Computed values

[SCAN] LiRbKAs (space group #216): calculated E_g = 0.25 eV
[AM05] Ba2OsBiO6 (space group #148), at 3 GPa (remark: not the ground state; doubtful: the gap is so narrow that the bands may be crossed or inverted): calculated E_g = 0.14 eV
[HSE12] PtAg3 (space group Pm-3m): calculated E_g = 0.00 eV
[HSE06 hybrid DFT] TiRuRhAl (space group #216): calculated E_g = 0.54 eV
[PBE0] SnSeS4 (space group #10), at 8 GPa: calculated E_g = 1.99 eV
[HSE06 hybrid DFT] TaHfMoP3 (space group #146): calculated E_g = 0.00 eV
[HSE06 hybrid DFT] Al2NP (space group #31), under biaxial strain of +2% in the (001) plane: calculated E_g = 1.05 eV
[HISS] TaRuNiCu (space group Pmmm), -2.4% biaxial strain in the (001) plane, other dimensions held: calculated E_g = 0.00 eV
[DFT (PBEsol)] Sr3Zn3Bi2AsH3 (space group #146): calculated E_g = 0.78 eV
[TASK] Cd3Sn2SeTe4 (space group #107), in the unit cell of Pb3Sn2SeTe4: calculated E_g = 0.00 eV
[HSE06 hybrid DFT] GaAl2BN4 (space group #82), at 6 GPa: calculated E_g = 4.38 eV
[HSE06 hybrid DFT] Mo3STe5 (space group P3m1): calculated E_g = 0.00 eV
[rev-vdW-DF2] InGeTe2 (space group #166), under biaxial strain of +1.5% in the (0001) plane: calculated E_g = 0.00 eV
[DSH] ordered In0.5Al0.5N (space group #166): calculated E_g = 3.14 eV; vs lab value: In0.5Al0.5N (alloy, wurtzite, P63mc): optical gap = 2.56 eV (film, sputtered on sapphire, degenerate n-type 10^20-10^21 cm-3, Burstein-Moss shifted)
[HSE06 hybrid DFT] Ga4AlN3Sb2 (space group #160): calculated E_g = 0.00 eV
[WC] YCu5Te (space group #123): calculated E_g = 0.00 eV